HSE06-D3(BJ)//r2SCAN+rVV10 run on α-cristobalite SiO₂(101) with 4.9 × 10¹⁴ NH₂ cm⁻², etch step (*O)SiF3 + HF(g) + H2O(g) → *OH + H2O(g) + SiF4(g) (HF breaking the last Si-O back bond, with H2O as the proton's relay; once the site has reacted with 2 HF), 1.63 nm² cell (remark: the surface is metastable, as it has a lower form) finished: theoretical gap of the thin slab with its surface states (before the step) = 6.13 eV, highest occupied level of the slab (before the step, relative to vacuum) = -6.96 eV, lowest unoccupied level of the slab (before the step, relative to vacuum) = -0.83 eV, theoretical gap of the thin slab with its surface states (after the step, with any gaseous product gone) = 5.81 eV, highest occupied level of the slab (after the step, with any gaseous product gone, relative to vacuum) = -6.48 eV, lowest unoccupied level of the slab (after the step, with any gaseous product gone, relative to vacuum) = -0.68 eV